Simulation summary

| Compound | System | Method | Remark | Result |
|---|---|---|---|---|
| short-circuited metal-insulator-metal stack (metal: Mo(110), insulator: wurtzite AlN(0001)) | 8 cation planes thick, bcc Mo strained to fit the film, abrupt single-domain model, polarized from bottom to top, with one N moved from the film's outermost layer into the electrode at the top interface, one per 42 Å², neutral cell | LDA on r²SCAN+rVV10 geometries | not checked against measurements | energy to transfer that N atom into the electrode 2.44 eV |
| a shorted capacitor of wurtzite AlN (0001) between IrAl(110) electrodes | 8 cation planes thick, CsCl-type IrAl strained to fit the film, abrupt single-domain model, polarized from bottom to top, with one N moved from the film's outermost layer into the electrode at the top interface, one per 83 Å², neutral cell | PBEsol with a finer k-mesh on r²SCAN+rVV10 geometries | not checked against measurements; the electrode is strained by up to 5.8% | energy to transfer that N atom into the electrode 4.10 eV |
| wurtzite-type AlN(0001) capacitor with O-terminated IrO2(101) electrodes at zero bias | 8 cation planes thick, rutile IrO2 strained to fit the film, single domain, polarized from bottom to top, with one N moved from the film's outermost layer into the electrode at the top interface, one per 50 Å², neutral cell | r²SCAN+rVV10 | not checked against measurements; an electrode reconstructed; the vacancy moved or changed its form; the defect is spread over several sites | energy to transfer that N atom into the electrode -0.39 eV; ΔN_e (Bader, defect to bottom electrode's own atoms) 0.03; number of electrons donated by the defect to the top electrode's own atoms (Bader analysis) 1.46; Bader charge of the moved N -0.73 e; depth of the moved N past the electrode's first metal plane 0.83 Å |
| a shorted capacitor of wurtzite AlN (0001) between W(110) electrodes | 8 cation planes thick, bcc W strained to fit the film, abrupt single-domain model, polarized from bottom to top, with one N moved from the film's outermost layer into the electrode at the top interface, one per 42 Å², neutral cell | LDA on r²SCAN+rVV10 geometries | not checked against measurements | energy to transfer that N atom into the electrode 2.80 eV |